Task: estimate the HSEsol result for the (Ca_Ga–Ge_Ga) defect complex in wurtzite GaN (most stable geometry for each charge state) (remark: not checked against measurements).
Answer: relaxation volume in charge state +1 with the Fermi level at the valence band maximum 9.8 Å^3, V_rel (q = +1, E_F = CBM) 15.6 Å^3, dE_f/dε_∥ ((001) biaxial strain, tension positive, charge state +1, E_F = E_VBM) -242 meV/%, minimum ∂E_form/∂ε over orientations, uniaxial tension along [100] with lateral relaxation, charge state +1, Fermi level at E_v -83 meV/% and max. dE_f/dε over orientations (uniaxial stress ∥ [100], tensile ε > 0, q = +1, E_F = E_VBM) -77 meV/%

Task: estimate the HSE result for Bi_Zn in ordered Mg₀.₁₂₅Zn₀.₈₇₅Se (F4̄3m, No. 216) (alloy with ordered site occupancy, 4b crystallographic site with 4 adjacent selenium atoms, 2.47 Å away on average).
Answer: E_ZPL (hole capture, initial charge 0) 2.12 eV, relaxation energy for hole capture in charge state 0 0.67 eV, ⟨ħω⟩ (h⁺ capture, initial q = 0) 14 meV, Huang–Rhys factor S (lower bound, hole capture, q = 0) 48.3, classical energy barrier for hole capture by multiphonon emission at charge 0 0.79 eV and free-to-bound emission peak (radiative hole capture, initial q = 0) 1.45 eV

Task: estimate the r²SCAN result for an O atom (bonded to 1 In and 2 Ga; 3.00 Å from the defect) at interstitial H (charge -1; as H on metal; nearest metals Ga at 1.7 Å, In at 1.9 Å, Ga at 2.9 Å, Ga at 3.0 Å and In at 3.5 Å) in amorphous oxide of In and Ga in the atomic ratio 1:1 (remark: such values missed their lab check; a learned potential made the glass; usually not the lowest form at this charge).
Answer: nuclear quadrupole coupling constant C_Q of ¹⁷O 5.21 MHz and asymmetry η_Q of the quadrupole coupling tensor 0.42

Task: estimate the PBEsol + Kubo-Greenwood result for a random distribution of Si on the Al sublattice of AlRu (Pm3̄m, No. 221) (12% of Al sites, equivalent to 6.1 per 100 total lattice sites, no thermal vibrations, isotropic average).
Answer: ρ_0 2.8 μΩ-cm and residual resistivity per unit defect concentration 0.46 μΩ cm per % of sites

Q: What does rev-vdW-DF2 give for the reaction Al(CH3)2Cl* → Al(CH3)Cl* + CH3* on Al/Ni-terminated NiAl(110) precovered with 22.4 Ni per nm² (0.94 nm² cell) (remark: the surface itself rearranges)?
A: The stretched Al-C bond length in the TS geometry (bond breaking) is 2.85 Å, the modulus of the imaginary harmonic frequency of the transition structure on a rigid slab is 79 cm-1, the Bader charge on the adsorbate in the transition state (net) is 0.53 e and the change in forward activation energy on including zero-point energy is -0.01 eV.

Q: What does r²SCAN+rVV10//rev-vdW-DF2 give for the surface reaction CH₂C(O)CHC(CH₂)O(ads) + O(ads) → CH₂C(O)CHC(CH)O(ads) + OH(ads) on Ir(100) (remark: the same calculation in rev-vdW-DF2 missed its lab check)?
A: The activation energy relative to the separately adsorbed reactants is 1.20 eV.

Q: What does HSE06-D3(BJ)//r²SCAN+rVV10 give for the reaction Mg-O-H* + SiH3(NiPr2) → Mg-O-SiH3* + HNiPr2 (next cycle's ligand exchange; following O-H* + MgCp2 → O-Mg(C5H5)* + CpH and then O-Mg(C5H5)* + H2O → O-Mg(OH)* + CpH; the grafted Mg is bonded to two O and one OH of the surface) on hydroxylated α-cristobalite SiO₂(101) (single silanols, 4.9 OH/nm²) (simulation cell of area 1.63 nm²) (remark: not checked against measurements; includes a rearrangement of the surface; the reference surface relaxed to a lower form; the starting fragment isn't quite the equation's; the surface rearranged as it relaxed)?
A: The adsorption energy E_ads of the reactant (negative = exothermic) is -1.09 eV.

Q: What does HSE06 ΔSCF on r²SCAN+rVV10 geometries give for a Si atom (bonded to 3 O and C) of intact adsorbed (3-aminopropyl)triethoxysilane on a-Al₂O₃ with OH coverage of 7.2 nm⁻² (adsorbed at a surface density of 0.45 × 10¹⁴ per cm²) (remark: its lab check passed, but had no case like this; one small patch, and a learned potential made the glass; the surface is metastable, as it has a lower form)?
A: The E_B(Si 2p3/2) (adsorbate-free surface E_vac = 0, calibrated to one experimental line) is 107.19 eV.

Q: What does RPBE//rev-vdW-DF2 give for the reaction MoCp(CO)(NO)* → Mo(CO)(NO)* + (Cp)* on Mo(111) (remark: this method puts whole depositions too far uphill)?
A: The energy of reaction with all species adsorbed separately is -0.06 eV.

Q: What does r²SCAN+rVV10 give for the reaction O-GaMe2* + H2O → O-GaMe(OH)* + CH4 (co-reactant's ligand exchange; following O-H* + GaMe3 → O-GaMe2* + CH4; the grafted Ga is bonded to one O and one OH of the surface) on hydroxylated monoclinic HfO₂(1̄11), with 2.3 terminal OH and 2.3 bridging OH per nm² (simulation cell of area 1.31 nm²)?
A: The energy of the slab's highest occupied state with respect to vacuum after reaction and desorption of any gaseous byproduct is -6.57 eV, the slab LUMO energy relative to vacuum after the reaction step (any gaseous product removed) is -1.75 eV and the change in outward dipole moment per cell from the pre-reaction to the post-reaction surface (any gaseous product removed) is 0.25 e Å.

Q: What does r²SCAN+rVV10//rev-vdW-DF2 give for Si2H6 adsorbed on Co/Si-terminated CoSi(100) precovered with 4.3 PF3 per nm² (1.17 nm² cell) (remark: the same calculation in rev-vdW-DF2 missed its lab check on clean surfaces; an adsorbed state may be short-lived; it may split as it lands; the slab's lower magnetic state isn't used)?
A: The ΔΔE_ads vs. clean surface (positive = weaker binding) is 1.37 eV.

Task: estimate the r²SCAN+rVV10 result for Ge_Se in ordered Mg₀.₅Zn₀.₅Se (P4̄m2, No. 115) (ordered phase of the alloy) (remark: the spin is unsure; this charge state isn't settled).
Answer: Ge local moment for q = -1 (PAW sphere) 0.31 μ_B